Computed values

Crystal & Space group & System & Method & Result \\
\hline
Na2TlAlS4 & No. 82 & - & hybrid DFT (HSE06) & theoretical minimum direct energy gap 3.07 eV; theoretical E_gap with SO coupling 3.06 eV; decomposition energy ΔE_d (compound minus competing phases) 1 meV atom⁻¹ \\
Ag2MgF4 & I4/mmm & - & DFT (r2SCAN) & calculated density 5.68 g cm⁻³; decomposition energy ΔE_d (compound minus competing phases) 37 meV atom⁻¹ \\
beryllium telluride (BeTe) & No. 216 & carriers: holes & a model fitted to full electron-phonon transport (PBEsol, on bands fitted to HSE06's, with spin-orbit coupling) & peak directionally averaged thermoelectric power factor for holes, predicted by a model fit to full matrix elements 27 μW/(cm K²) \\
Na2TiWO6 & No. 14 & - & DFT (r2SCAN) & ε_inf 6.12; lowest optic-mode frequency ω_opt,min -184 cm-1; highest Γ-point phonon frequency including LO–TO splitting 935 cm-1; greatest of the three principal refractive indices 2.49; largest principal Born effective charge of Ti 8.29 e \\
NaAlSeS & No. 9 & - & DFT (r2SCAN) & heat of formation -1.3 eV/atom \\
boric oxide (B2O3) & No. 136 & - & DFT (r2SCAN) & total magnetic moment per atom 0.0 μ_B/atom \\
Cs3VTe2S2 & No. 42 & - & hybrid DFT (HSE06) & theoretical band gap E_g 2.0 eV \\
KCaBr3 & Cmcm & - & r²SCAN+rVV10 & volume per atom 31 Å³ per atom \\
PbSnS2 & No. 4 & - & r²SCAN+rVV10 & largest principal effective mass of holes 1.05 mₑ; energy separation between the highest and second-highest valence bands at the VBM k-point 1.03 eV; minimum CB to CB+1 separation ΔE_min around the CBM 0.07 eV; minimum splitting between the top two valence bands near the VBM 0.85 eV; heaviest directional mass among electrons and holes 1.05 mₑ \\
LaRhSi2B & No. 107 & - & PET-OMat, Reuss's bound at 300 K, on a structure that the potential relaxed and DFT didn't & MLIP-predicted bulk modulus (Reuss average) at 300 K 116.2 GPa \\
LiAgSn2Te3 & R3m & - & r²SCAN with spin-orbit coupling & r2SCAN Rashba coefficient α_R at the CBM 0.75 eV Å; uniaxial spin fraction at the CB edge (r2SCAN) 50 %; overall single-axis fraction of the CBM spin texture (r2SCAN) 50 %; valence-band-edge valley splitting calculated with r²SCAN 0.000 meV \\
LiBa2AgTe4 & No. 115 & - & r²SCAN+rVV10 & heat of formation -1.3 eV/atom \\